Simulation summary

Gd3GaO6 (Cmc2_1) by HSE06 → calculated band gap E_g 5.3 eV
Cu2MgGeSe4 (I-4) by HSE06 → calculated band gap E_g 1.3 eV